Formula	Symmetry	Theory	Remark	Formation energy [eV/atom]
ZrPd8	I4/mmm	PET-OMat-S (machine-learned potential)	-	-0.4
TaNb2Si6	P1	vdW-DF-cx	doubtful: it includes the strain energy of another functional's geometry	-0.6
Cu5SnPb	P4/mmm	PBEsol+D3	doubtful: it includes the strain energy of another functional's geometry	0.2
Pd2NiSn	P4/mmm	optB86b-vdW	-	-0.4
Pt2Ga2Sn	P-3m1	hybrid DFT (HSE06)	-	-0.6
GdAgOSe	P4/nmm	DFT (PBEsol)	-	-2.0
Cu3Ag2Zn	Cmmm	MACE-MPA-0 (machine-learned potential)	doubtful: it relaxed to a cell whose proportions differ from the given one's by over 8%	0.0
Ti3C	Pnma	DFT (PBEsol)	-	-0.4
InGa2AlSb4	Aem2	PBEsol+D3	doubtful: it includes the strain energy of another functional's geometry	-0.1
TiCo2	I41/amd	DFT (r2SCAN)	doubtful: it includes the strain energy of another functional's geometry	-0.2
CdGa2SiAs4	I-42m	DFT (PBEsol)	-	-0.2
SrCoCdGa2	P4/mmm	TM	-	-0.2
Zr4VO3N2	R-3m	DFT (r2SCAN)	doubtful: it includes the strain energy of another functional's geometry	-2.3
Ca3MgC6	Pm	MACE-MPA-0 (machine-learned potential)	doubtful: it relaxed to a cell whose proportions differ from the given one's by over 8%	-0.1
Na2LiSbS4	I-4	WC	doubtful: it includes the strain energy of another functional's geometry	-0.9
La4PtPS2	P2/m	DFT (r2SCAN)	-	-2.0
TaMnAu6	C2/m	hybrid DFT (HSE06)	-	-0.1
Cr3W2	C2/m	DFT (PBEsol)	-	0.1
Pd2Co13	P-1	DFT (r2SCAN)	-	0.0
TiNb2Mo9	Immm	SevenNet-l3i5 (machine-learned potential)	-	-0.1
ZrNi3Ge2Si2	Pm	DFT (PBEsol)	-	-0.4
NbMoIr2Co4	Amm2	AM05	doubtful: it includes the strain energy of another functional's geometry	-0.3
MnCdS2	P-4m2	rev-vdW-DF2	not the ground state	-0.4
Sr6Ga2O	Fm-3m	MACE-MPA-0 (machine-learned potential)	-	-0.7